First-principles data

formula; space group; method; result
CdCl2·H2O; Cmcm; r2SCAN+rVV10; "density of states effective mass for electrons 0.40 m0; effective DOS N_c (T = 300 K) 6.4e+18 per cm³; CB1–CB2 separation 1.60 eV; hole effective mass 2.3 m0; DOS effective mass m*_DOS (holes) 3.9 m0; valence band effective density of states N_v at 300 K 1.9e+20 per cm³"
Rb2AgNbSe4; Fddd; r2SCAN+rVV10; "density of states effective mass for electrons 4.8 m0; effective DOS N_c (T = 300 K) 2.7e+20 per cm³; CB1–CB2 separation 0.00 eV; hole effective mass 1.4 m0; DOS effective mass m*_DOS (holes) 2.6 m0; valence band effective density of states N_v at 300 K 1e+20 per cm³"
Ag2Mn2FeP3O12; C2; r2SCAN+U; "density of states effective mass for electrons 8.0 m0; effective DOS N_c (T = 300 K) 5.6e+20 per cm³; ΔE to next CB (same spin) 0.00 eV; absolute energy difference between the majority- and minority-spin conduction band edges 1.40 eV; hole effective mass 7.6 m0; DOS effective mass m*_DOS (holes) 5.6 m0"
Na2CuO2; Immm; r²SCAN; "density of states effective mass for electrons 1.3 m0; effective DOS N_c (T = 300 K) 3.8e+19 per cm³; ΔE to next CB (same spin) 0.14 eV; hole effective mass 9.2 m0; DOS effective mass m*_DOS (holes) 11 m0; valence band effective density of states N_v at 300 K 9.6e+20 per cm³"
LiBi2PdO6; R3; r²SCAN; "density of states effective mass for electrons 12 m0; effective DOS N_c (T = 300 K) 9.9e+20 per cm³; ΔE to next CB (same spin) 1.03 eV; hole effective mass 9.2 m0; DOS effective mass m*_DOS (holes) 10 m0; valence band effective density of states N_v at 300 K 8.2e+20 per cm³"
InZnTlCl6; P312; r2SCAN+rVV10; "density of states effective mass for electrons 2.9 m0; effective DOS N_c (T = 300 K) 1.2e+20 per cm³; CB1–CB2 separation 0.91 eV; hole effective mass 0.83 m0; DOS effective mass m*_DOS (holes) 1.4 m0; valence band effective density of states N_v at 300 K 4e+19 per cm³"
MnBO3; R-3; r2SCAN+U; "density of states effective mass for electrons 6.2 m0; effective DOS N_c (T = 300 K) 3.8e+20 per cm³; ΔE to next CB (same spin) 0.11 eV; absolute energy difference between the majority- and minority-spin conduction band edges 1.33 eV; hole effective mass 1.4 m0; DOS effective mass m*_DOS (holes) 2.5 m0"
Ca2SrRb3Cl9; P-3m1; r2SCAN+rVV10; "density of states effective mass for electrons 0.44 m0; effective DOS N_c (T = 300 K) 7.4e+18 per cm³; CB1–CB2 separation 0.71 eV; hole effective mass 2.5 m0; DOS effective mass m*_DOS (holes) 8.9 m0; valence band effective density of states N_v at 300 K 6.6e+20 per cm³"
Al2GaInO6; C2/c; r²SCAN; "density of states effective mass for electrons 0.35 m0; effective DOS N_c (T = 300 K) 5.3e+18 per cm³; CB1–CB2 separation 2.66 eV; hole effective mass 2.3 m0; DOS effective mass m*_DOS (holes) 3.0 m0; valence band effective density of states N_v at 300 K 1.3e+20 per cm³"
W2InRbO8; P-3m1; r²SCAN; "density of states effective mass for electrons 14 m0; effective DOS N_c (T = 300 K) 1.3e+21 per cm³; CB1–CB2 separation 0.22 eV; hole effective mass 3.7 m0; DOS effective mass m*_DOS (holes) 10 m0; valence band effective density of states N_v at 300 K 8.1e+20 per cm³"
IrFeSrO5; P-1; r2SCAN+U; "density of states effective mass for electrons 5.0 m0; effective DOS N_c (T = 300 K) 2.8e+20 per cm³; ΔE to next CB (same spin) 0.02 eV; hole effective mass 4.2 m0; DOS effective mass m*_DOS (holes) 11 m0; valence band effective density of states N_v at 300 K 9e+20 per cm³"
CrIn2CaF6; Pmmn; r2SCAN+U; "density of states effective mass for electrons 0.87 m0; effective DOS N_c (T = 300 K) 2e+19 per cm³; ΔE to next CB (same spin) 0.00 eV; hole effective mass 20 m0; DOS effective mass m*_DOS (holes) 14 m0; valence band effective density of states N_v at 300 K 1.3e+21 per cm³"
LaTlK2Br6; R3; r2SCAN+rVV10; "density of states effective mass for electrons 40 m0; effective DOS N_c (T = 300 K) 6.2e+21 per cm³; CB1–CB2 separation 0.04 eV; hole effective mass 2.6 m0; DOS effective mass m*_DOS (holes) 3.0 m0; valence band effective density of states N_v at 300 K 1.3e+20 per cm³"
CrScBi2O6; P2_1/c; r2SCAN+U; "density of states effective mass for electrons 0.63 m0; effective DOS N_c (T = 300 K) 1.3e+19 per cm³; ΔE to next CB (same spin) 0.41 eV; hole effective mass 1.8 m0; DOS effective mass m*_DOS (holes) 1.7 m0; valence band effective density of states N_v at 300 K 5.6e+19 per cm³"
ZnCa2P2; P6_3/mmc; r²SCAN; "density of states effective mass for electrons 1.4 m0; effective DOS N_c (T = 300 K) 4e+19 per cm³; CB1–CB2 separation 0.01 eV; hole effective mass 0.98 m0; DOS effective mass m*_DOS (holes) 1.4 m0; valence band effective density of states N_v at 300 K 4.4e+19 per cm³"
BaAlB4O8(OH)·H2O; C2/c; r²SCAN; "density of states effective mass for electrons 0.58 m0; effective DOS N_c (T = 300 K) 1.1e+19 per cm³; CB1–CB2 separation 0.25 eV; hole effective mass 15 m0; DOS effective mass m*_DOS (holes) 14 m0; valence band effective density of states N_v at 300 K 1.4e+21 per cm³"